r²SCAN run on Nb1 Ni1 Pt1 (C2/c, monoclinic), +3% biaxial strain in the (001) plane finished: density of electronic states g(E) within roughly 0.2 eV on either side of the Fermi level = 0.685 states/eV per atom, total energy per atom referenced to zero strain = 33.30 meV/atom, average in-plane stress (tensile positive) = 11.50 GPa